Compound & Symmetry & Case & Functional & Remark & Result \\
\hline
PdSe$_6$WZr & - & Sb$_{Se}$ center (site 4 of 6) in a sheet, 1 out of 18 & HSE06 & doubtful: the cell isn't fully relaxed & substitution energy E$_{sub}$ 0.62 eV \\
tetragonal Au$_2$NpSi$_2$ (1 0 0) & I4/mmm, tetragonal & 4.2 Å thin film & HSE06 & - & net spin moment 0.81 μB per atom \\
tetragonal Cl$_4$Cs$_2$Mg (1 0 0) & I4/mmm, tetragonal & 5.1 Å thin film & r²SCAN & - & ionization potential 6.09 eV \\
Ba6Ga2O & P21/c & - & GGA-PBEsol & - & electronic density of states near the Fermi level (within about 0.4 eV) 0.911 states/eV per atom \\
L12-ordered Au$_3$Cu & - & Ga$_{Cu}$ center, with 12.5% gallium & HSE06 & - & electronic density of states near the Fermi level (within about 0.4 eV) 0.252 states/eV per atom \\
rhombohedral C$_5$Ti$_3$WZr & R3m, rhombohedral & - & r²SCAN & - & lattice parameter a 3.117 Å; c lattice constant 38.26 Å \\
A15 Nb3Al & Pm-3n & Rh substituting for Nb, 1 in 24 & AM05 & doubtful: it includes the strain energy of another functional's geometry & substitution energy E$_{sub}$ -1.15 eV \\
tetragonal Au$_5$LaY$_4$ (1 1 0) & P4/mmm, tetragonal & 7.5 Å thin film & HSE06 & - & work function Φ 3.18 eV \\
WMo4Ge10 & Fmmm & (001) surface, 11.7 Å film & HSEsol & doubtful: it includes the strain energy of another functional's geometry & surface energy σ 2.23 J/m² \\
Sr2PtH6 & Cmce & (110) surface, 7.7 Å film & vdW-DF2 & - & calculated band gap 2.07 eV \\
orthorhombic AgHf$_2$LiSc$_2$Se$_8$ & Imm2, orthorhombic & - & r²SCAN & - & hole effective mass m$_h$* harmonically averaged over directions 0.391 m_0; alloy formation enthalpy from the Imma parent compounds ScLiHfSe$_4$ and ScAgHfSe$_4$ 0.853 meV/atom \\
cubic triiron silicide (Fe$_3$Si) & Fm$\bar{3}$m, cubic & Re$_{Fe}$ center (next to 8 Fe), 1 out of 24 & r2SCAN-L & doubtful: the cell isn't fully relaxed & electronic density of states near the Fermi level (within about 0.4 eV) 0.804 states/eV per atom; degree of spin polarisation around E$_F$ 14.32 %; cell spin magnetic moment 35.85 μB; highest spin magnetic moment among all atomic sites 2.582 μB \\
padmaite (BiPdSe) & - & Sn$_{Pd}$ center, 1 out of 8 & BEEF-vdW & doubtful: it includes the strain energy of another functional's geometry & substitution energy E$_{sub}$ 0.81 eV \\
orthorhombic BaF$_5$ISn$_2$ & Pmma, orthorhombic & O$_{F}$ center (site 3 of 3), 1 out of 20 & GGA-PBEsol & doubtful: the moment doesn't fit the electron count, so bands are partly filled on this k-mesh & cell spin magnetic moment 0.667 μB; highest spin magnetic moment among all atomic sites 0.093 μB \\
monoclinic AgFe$_2$S$_3$ (0 1 0) & P2$_1$/c, monoclinic & 9.2 Å thin film & HSE06 & - & net spin moment 1.06 μB per atom \\
trigonal CsSb$_2$TlZn$_2$ (11$\bar{2}$0) & P$\bar{3}$m1, trigonal & 11.3 Å thin film & HSE06 & - & E$_{vac}$ − E$_{CBM}$ 2.85 eV \\
orthorhombic Br$_3$K$_2$Tl (1 0 0) & Immm, orthorhombic & 9.3 Å thin film & r²SCAN & - & E$_{vac}$ − E$_{CBM}$ 1.38 eV \\
tetragonal AgW$_4$ & I4/m, tetragonal & Pd$_{Ag}$ center, 1 out of 5 & HSE06 & - & electronic density of states near the Fermi level (within about 0.4 eV) 0.601 states/eV per atom \\
triclinic Nb$_6$Ru$_7$Ta & P$\bar{1}$, triclinic & - & rev-vdW-DF2 & - & electronic density of states near the Fermi level (within about 0.4 eV) 0.573 states/eV per atom \\
In2Al3P2As3 & Cm & S substituting for P (next to 4 Al), 1 in 6 & AM05 & doubtful: it includes the strain energy of another functional's geometry & substitution energy E$_{sub}$ 0.40 eV \\
WZn6 & Fm-3m & Mo substituting for W, 1 in 4 & r²SCAN & - & lattice parameter a 7.617 Å; average distance from the impurity site to the 12 nearest atoms 2.691 Å; relative change in volume per atom 0.049 % \\
rhombohedral AlLaS$_3$ & R$\bar{3}$c, rhombohedral & - & PET-MAD-S 1.6 (machine-learned potential) & - & heat of formation -1.86 eV atom⁻¹ \\
Sc2Pt5Zn & Pbam & (100) surface, 11.1 Å film & r2SCAN+SOC & - & work function Φ 3.99 eV \\
monoclinic Al$_2$CoCu$_3$Ti$_2$ & Pm, monoclinic & In$_{Al}$ center (5-fold site), with 12.5% indium & r²SCAN & - & lattice parameter a 5.681 Å; b lattice parameter 3.268 Å; c lattice constant 5.860 Å; average distance from the impurity site to the 5 nearest atoms 2.650 Å; relative change in volume per atom 1.650 % \\